DFT results

interstitial H near the interface of nitrided SiO2 on the polar faces of 4H-SiC, 0.3 Å into the amorphous SiO2 from interface 2, the C face, (000-1), of 4H-SiC against nitrided SiO2, bonded to 1 N at charge +1, bonded to 1 C at charge -1 by r²SCAN (remark: one site in one model; includes a wider rearrangement of the stack; its rebonding leaves an atom further out short of a bond; the same calculation in HSE06 missed its lab check) -> defect level (+1/-1) above E_V of 4H-SiC 1.06 eV
interstitial O defect in the near-interface region of an Al₂O₃/4H-SiC(0001) stack, 5.2 Å into the amorphous Al2O3 from interface 2, the C face, (000-1), of 4H-SiC against Al2O3, bonded to 2 Al at charge 0, bonded to 3 Al at charge -2 by HSE06 (remark: one site in one model; a metastable level; the defect moves or rebonds away from this site; this method missed its lab check) -> defect level (0/-1) above E_V of 4H-SiC 0.92 eV, 0/-1 transition level below the CBM of 4H-SiC 2.21 eV, thermodynamic transition level ε(0/-1) relative to the valence band maximum of amorphous Al₂O₃ 2.90 eV, (0/-1) charge transition level below the CBM of amorphous Al₂O₃ 2.54 eV